Calculated properties

crystal, symmetry, method, result
CuScW2O8, C2/c, r2SCAN, W–O nearest-neighbor distance 1.80 Å; Sc–O nearest-neighbor distance 2.07 Å; Cu–O nearest-neighbor distance 2.09 Å
ThAs, Pm-3m, r2SCAN, Th–As nearest-neighbor distance 3.17 Å
Rb2PbMgBr6, P21/c, r²SCAN+rVV10, Mg–Br nearest-neighbor distance 2.67 Å; Pb–Br nearest-neighbor distance 2.99 Å; Rb–Br nearest-neighbor distance 3.39 Å
YAgNiF6, P-31c, r²SCAN+U, Ni–F nearest-neighbor distance 2.01 Å; Y–F nearest-neighbor distance 2.19 Å; Ag–F nearest-neighbor distance 2.47 Å
Hf5Ru4Al, P4/mmm, r2SCAN, Hf–Ru nearest-neighbor distance 2.77 Å; Hf–Al nearest-neighbor distance 2.89 Å
Pt3Ag2, Cm, r2SCAN, closest Ag–Ag contact distance 2.78 Å; closest Pt–Pt contact distance 2.78 Å
ZnScInTe3, Pnma, r²SCAN+rVV10, Zn–Te nearest-neighbor distance 2.63 Å; Sc–Te nearest-neighbor distance 2.87 Å; In–Te nearest-neighbor distance 3.21 Å
Rb2Hg2Te2S, C2/m, r²SCAN+rVV10, Hg–S nearest-neighbor distance 2.51 Å; Hg–Te nearest-neighbor distance 2.82 Å; Rb–S nearest-neighbor distance 3.23 Å
FeV5(PO4)6, P1, r²SCAN+U, P–O nearest-neighbor distance 1.50 Å; Fe–O nearest-neighbor distance 1.90 Å; V–O nearest-neighbor distance 1.91 Å
NaTl2Al3F12, R-3m, r2SCAN, Al–F nearest-neighbor distance 1.77 Å; Na–F nearest-neighbor distance 2.32 Å; Tl–F nearest-neighbor distance 2.68 Å
C5H10N7NaO2, P-1, r²SCAN+rVV10, O–H nearest-neighbor distance 0.98 Å; C–H nearest-neighbor distance 1.08 Å; closest N–N contact distance 1.31 Å; C–N nearest-neighbor distance 1.32 Å; Na–O nearest-neighbor distance 2.28 Å
Yb2Zn17, R-3m, r2SCAN, closest Zn–Zn contact distance 2.52 Å; Yb–Zn nearest-neighbor distance 3.07 Å
RuRhGa2, P4/mmm, r2SCAN, Rh–Ga nearest-neighbor distance 2.59 Å; Ru–Ga nearest-neighbor distance 2.59 Å
Cs2CeBi2S6, C2/m, r²SCAN+rVV10, Ce–S nearest-neighbor distance 2.73 Å; Bi–S nearest-neighbor distance 2.82 Å; Cs–S nearest-neighbor distance 3.48 Å
C13H4O2S5, P-1, r²SCAN+rVV10, C–H nearest-neighbor distance 1.08 Å; C–O nearest-neighbor distance 1.22 Å; closest C–C contact distance 1.35 Å; C–S nearest-neighbor distance 1.64 Å
BaNiCuZn, R3m, r2SCAN, Ni–Zn nearest-neighbor distance 2.46 Å; Cu–Zn nearest-neighbor distance 2.48 Å; Ba–Ni nearest-neighbor distance 3.02 Å
HfCrSi2, Pbam, r2SCAN, Cr–Si nearest-neighbor distance 2.37 Å; closest Si–Si contact distance 2.38 Å; Hf–Si nearest-neighbor distance 2.70 Å
RuRh2Pt6, C2/m, r2SCAN, Rh–Pt nearest-neighbor distance 2.72 Å; closest Pt–Pt contact distance 2.74 Å; Ru–Pt nearest-neighbor distance 2.75 Å
NbV6Mo3, P21/m, r2SCAN, V–Mo nearest-neighbor distance 2.58 Å; closest V–V contact distance 2.64 Å; Nb–V nearest-neighbor distance 2.67 Å
NbV2Mn3, P4/mmm, r2SCAN, V–Mn nearest-neighbor distance 2.54 Å; Nb–Mn nearest-neighbor distance 2.82 Å
Sr6Au2P, Pnnm, r2SCAN, Sr–P nearest-neighbor distance 3.01 Å; Sr–Au nearest-neighbor distance 3.13 Å
Zr3AsN, Cmcm, r2SCAN, Zr–N nearest-neighbor distance 2.23 Å; Zr–As nearest-neighbor distance 2.73 Å
LaAg7Zn5, Imm2, r2SCAN, closest Zn–Zn contact distance 2.58 Å; Ag–Zn nearest-neighbor distance 2.68 Å; closest Ag–Ag contact distance 2.78 Å; La–Ag nearest-neighbor distance 3.26 Å
CsKGeSe2S, C2/m, r²SCAN+rVV10, Ge–Se nearest-neighbor distance 2.29 Å; Ge–S nearest-neighbor distance 2.31 Å; K–Se nearest-neighbor distance 3.26 Å; Cs–Se nearest-neighbor distance 3.58 Å